DFT results

Interstitial H in Na4GeO4 (space group P-1) was studied in DD-RSH-CAM, where its transition level (+/-) above Ev equals 5.70 eV and its transition level (+/-) below Ec equals 1.68 eV.
As at the Ge position in BaGeSiS4 (space group P21/m) was studied in r²SCAN+rVV10 with HSE06 band edges (remark: further charges may be stable), where its transition level (+/-) above Ev equals 1.95 eV and its transition level (+/-) below Ec equals 1.45 eV.